| crystal | system | functional | remark | Si 2p3/2 core-level binding energy (CLBE, from the surface's pre-adsorption vacuum level, aligned to one measured peak) [eV] | XPS chemical shift of Si 2p3/2 from the substrate component [eV] | Si 2p3/2 core-level shift excluding final-state screening, relative to the same line of the substrate [eV] | final-state contribution to the Si 2p3/2 core-level shift relative to the substrate peak [eV] |
|---|---|---|---|---|---|---|---|
| silicon (100) surface (2×1) whose dimers each carry one hydrogen atom and one OH group, with all the groups on the same side of the row | surface Si atom (bonded to H and 2 Si, and to O of the adsorbate; 1.4 Å below the adsorbate-free surface's top heavy atom) beside reacted N2O (split into N2 (with no bond to the surface) and O (on Si)), 0.85 nm⁻² coverage | r²SCAN ΔSCF on r²SCAN+rVV10 geometries | other products may be lower | 104.80 | 1.23 | 0.56 | 0.67 |